Simulation summary

When a (110)-oriented Cr1 V5 W4 surface (No. 123) (film thickness 8.5 Å) is calculated with HSE12s, the average DOS within approximately ±0.2 eV of the Fermi level is 0.723 states/eV per atom.
We ran optB88-vdW on a (11-20) film of PtPdNi2 (about 8 Å thick, with Zn for the outermost Pd) and found that its calculated band gap is 0.00 eV.
When the (010) surface of Ag2SnSe3 (Cmc21) (7.3 Å film) is calculated with DFT-r2SCAN, the specific surface energy is 0.15 J m⁻².
When ZnHg3SSeTe2 (Fmm2) is calculated with DFT-HSE06 (remark: doubtful: it includes the strain energy of another functional's geometry), the energy of mixing ΔE_mix (reference states: Zn4SSeTe2 and Hg4SSeTe2, both in space group P-4m2) is 4.035 meV/atom.